Simulation summary

rutile TiO2 in P42/mnm, tetragonal, Ti-site vanadium, charge +1, atom: Ti with 6 O at 1.88 to 2.13 Å, 3.5 Å from the defect
functional: r2SCAN ΔSCF
remark: such values missed their lab check, which had only other elements
Ti 2p BE shift vs. pristine crystal: -0.07 eV
initial-state contribution to the Ti 2p core-level shift relative to the perfect crystal: -0.10 eV
screening contribution to the Ti 2p binding-energy shift with respect to the pristine crystal: 0.03 eV